LuN(100) on a cubic C(100) substrate was studied in r2SCAN+rVV10, where its minimum distance across the interface d_min equals 1.32 angstrom. Within r2SCAN+rVV10, Re(0001) on a BAs(110) substrate is found to have a minimum distance across the interface d_min of 2.08 angstrom and an interfacial dipole shift of 0.376 eV. Ag(111) on a CsAgO(110) substrate, fit 2 was studied in r2SCAN+rVV10, where its minimum distance across the interface d_min equals 2.73 angstrom and its interfacial dipole shift equals 2.51 eV. Within r2SCAN+rVV10, TaB2(10-11) on a Li2O(111) substrate is found to have a minimum distance across the interface d_min of 2.03 angstrom and an interfacial dipole shift of 2.88 eV.